hybrid DFT (HSE06) run on Ca2Pd2Ga (space group Fdd2) (remark: doubtful: it includes the strain energy of another functional's geometry) finished: formation enthalpy = -0.9 eV/atom
DFT (PBEsol) run on Mn2 V1 (space group No. 139) finished: formation enthalpy = -0.1 eV/atom
hybrid DFT (HSE06) run on Al2 Cu1 Ru1 (space group No. 123), 3:3 superlattice (remark: doubtful: it includes the strain energy of another functional's geometry) finished: formation enthalpy = -0.6 eV/atom
DFT (LDA) run on Ag1 Cu1 O4 Y2 (space group No. 164), 2:2 superlattice (remark: doubtful: it includes the strain energy of another functional's geometry) finished: formation enthalpy = -2.6 eV/atom